DFT results

Formula & Space group & Case & Functional & Result \\
\hline
Ga₂InN₃ & P3m1, no. 156 & point defect Sn_In (site 1 of 2), substitution level 1/6 & GGA-PBEsol & lattice constant a 3.287 Å; lattice constant c 16.29 Å; mean distance from the doped site to its 4 nearest neighbours 2.054 Å; change in volume per atom 0.079 % \\
Si₄Ge₃Sn & P3m1, no. 156 & point defect Al_Si (next to 4 Si), dopant: Al, 25% & r²SCAN & lattice constant a 4.002 Å; lattice constant c 13.51 Å; mean distance from the doped site to its 4 nearest neighbours 2.473 Å; change in volume per atom 3.376 % \\
Pb₅S₂Se₃ & C2/m, no. 12 & point defect Bi_Pb (next to 3 S and 3 Se), substitution level 1/15 & GGA-PBE & lattice constant a 14.27 Å; lattice constant b 4.338 Å; lattice constant c 10.70 Å; mean distance from the doped site to its 6 nearest neighbours 2.952 Å; change in volume per atom -0.136 % \\
orthorhombic dinickel germanide & - & - & GGA-PBE & lattice constant a 5.159 Å; lattice constant b 3.839 Å; lattice constant c 7.274 Å; density 8.762 g/cm³; mean distance to the nearest neighbour 2.393 Å; shortest distance between two atoms 2.375 Å \\
SnSi₃C₄ & P3m1, no. 156 & biaxially strained by -1.5% in the ordered crystal's own (0001) plane & GGA-PBEsol & lattice constant a 3.147 Å; lattice constant c 10.59 Å \\
In₃ScN₄ & P-43m, no. 215 & point defect C_N, substitution level 1/16 & GGA-PBEsol & lattice constant a 4.962 Å; mean distance from the doped site to its 4 nearest neighbours 2.188 Å; change in volume per atom 0.635 % \\
GeSb2Se2Te2 & R3m & - & rev-vdW-DF2 & lattice constant a 4.155 Å; lattice constant c 40.01 Å; density 6.072 g/cm³; mean distance to the nearest neighbour 2.903 Å; mean spacing of the layers 13.34 Å \\
TiZrHfN₃ & P3m1, no. 156 & Ti-site vanadium, substitution level 1/4 & GGA-PBE & lattice constant a 3.168 Å; lattice constant c 7.666 Å; mean distance from the doped site to its 6 nearest neighbours 2.188 Å; change in volume per atom -0.621 % \\